DFT results

When Sr8Bi4OF2 [I4/mmm, No. 139] is calculated with r2SCAN+rVV10 shifted to the HSE06 gap, the index of refraction at 589 nm for light polarized perpendicular to the c-axis is 3.40 and the refractive index n_c at 589 nm is 3.24. When YInSeS [P-6m2] is calculated with r2SCAN+rVV10 shifted to the HSE06 gap, the index of refraction at 589 nm for light polarized perpendicular to the c-axis is 3.13 and the refractive index n_c at 589 nm is 3.30. When Bi4GeSe7 [P-3m1] is calculated with r2SCAN+rVV10 shifted to the HSE06 gap, the index of refraction at 589 nm for light polarized perpendicular to the c-axis is 6.23 and the refractive index n_c at 589 nm is 5.14. We ran r2SCAN+rVV10 shifted to the HSE06 gap on Na2InSn2Cl7 [Imm2, No. 44] and found that its n_a(589 nm) is 2.31, its b-axis refractive index at 589 nm is 2.03 and its refractive index n_c at 589 nm is 2.09. We ran r2SCAN+rVV10 shifted to the HSE06 gap on C10H12Br10S8 [P-1, No. 2] and found that its index of refraction at 12° to the b-axis for a wavelength of 589 nm is 1.76, its index of refraction at 589 nm along a principal axis tilted 42° from a is 2.54 and its index of refraction at 589 nm for light polarized 27° from the c-axis is 3.00. We ran r2SCAN shifted to the HSE06 gap on RbAuF6 [R-3, No. 148] and found that its index of refraction at 589 nm for light polarized perpendicular to the c-axis is 1.70 and its refractive index n_c at 589 nm is 1.73. We ran r2SCAN shifted to the HSE06 gap on KBiHgF6 [P-31c, No. 163] and found that its index of refraction at 589 nm for light polarized perpendicular to the c-axis is 1.64 and its refractive index n_c at 589 nm is 1.56. When C16H40As2N2Se6 [P-1, No. 2] is calculated with r2SCAN+rVV10 shifted to the HSE06 gap, the index of refraction at 34° to the b-axis for a wavelength of 589 nm is 1.81, the index of refraction at 589 nm along a principal axis tilted 11° from a is 2.09 and the index of refraction at 589 nm for light polarized 30° from the c-axis is 2.30. We ran r2SCAN shifted to the HSE06 gap on SrTi2O5 [C2, No. 5] and found that its index of refraction at 589 nm along a principal axis tilted 26° from a is 2.17, its index of refraction at 589 nm for light polarized 13° from the c-axis is 2.19 and its b-axis refractive index at 589 nm is 2.21. When AgRuCl6 [R-3, No. 148] is calculated with r2SCAN shifted to the HSE06 gap, the index of refraction at 589 nm for light polarized perpendicular to the c-axis is 2.08 and the refractive index n_c at 589 nm is 2.06. When NaNpCl4 [Imma] is calculated with r2SCAN+rVV10 shifted to the HSE06 gap, the n_a(589 nm) is 1.63, the b-axis refractive index at 589 nm is 1.72 and the refractive index n_c at 589 nm is 1.70. We ran r2SCAN shifted to the HSE06 gap on Sc3BS6 [Cmc2_1, No. 36] and found that its n_a(589 nm) is 2.96, its b-axis refractive index at 589 nm is 2.86 and its refractive index n_c at 589 nm is 2.88.